DFT results

HSE06 on r2SCAN geometries predicts that an O atom (bonded to 1 In, 1 Ga and 2 Zn; 3.03 Å from the defect) at an O vacancy (charge 0; the missing O was bonded to 1 In and 3 Zn; nearest metals Zn at 1.6 Å, In at 1.7 Å, Zn at 1.8 Å, Zn at 2.8 Å and Zn at 3.3 Å) in amorphous InGaZnO$_{4}$ (remark: such values missed their lab check; a learned potential made the glass; includes a lasting rearrangement of the glass) has a ¹⁷O quadrupolar coupling constant C_Q of 2.28 MHz.